Computed values

| formula | space group | case | functional | lowest optical phonon frequency at Γ (imaginary shown as negative) [cm^-1] |
|---|---|---|---|---|
| NbHfCSb | No. 186 | - | PET-OMat-S (machine-learned potential) | 65.55 |
| Al2PtNb | No. 123 | - | DFT-HSE06 | 94.45 |
| YCd2SbO6 | R3 | - | DFT-r2SCAN | 89.41 |
| Al5InSb6 | No. 156 | constrained to the InGa5Sb6 lattice | PET-OMAD-S (machine-learned potential) | 27.19 |